Computed values

- MoFeB2 in Pmc21, -1% biaxial strain in the (100) plane: GGA-PBEsol lattice constant a 2.998 Å, lattice constant b 4.283 Å, lattice constant c 5.612 Å, density 7.992 g/cm³, mean distance to the nearest neighbour 1.985 Å, shortest distance from Mo to its first shell of neighbours 2.247 Å
- MoMn4SiC in Cmc21: GGA-PBE lattice constant a 10.16 Å, lattice constant b 8.040 Å, lattice constant c 7.626 Å
- Cd$_4$ZnS$_3$Se$_2$ in R3m, +1.6% biaxial strain in the (0001) plane: r²SCAN lattice constant a 4.217 Å, lattice constant c 50.75 Å, density 4.903 g/cm³, mean distance to the nearest neighbour 2.538 Å, shortest distance from Se to its first shell of neighbours 2.446 Å, longest distance from Se to its first shell of neighbours 2.645 Å
- Cd$_2$STe in P3m1, at 1.5 GPa: GGA-PBE lattice constant a 4.386 Å, lattice constant c 7.210 Å, density 5.316 g/cm³, mean distance to the nearest neighbour 2.622 Å, mean distance from the Cd site to its 4 nearest neighbours 2.698 Å